CsTaSBr4 [C2, #5], (100) face, 5.6 Å thick / PBEsol / γ_surf 0.0 J/m²
Y3RuAl3Sn2 [P-62m], (10-10) surface, 12.4 Å film / HSE03 (remark: doubtful: it includes the strain energy of another functional's geometry) / γ_surf 1.1 J/m²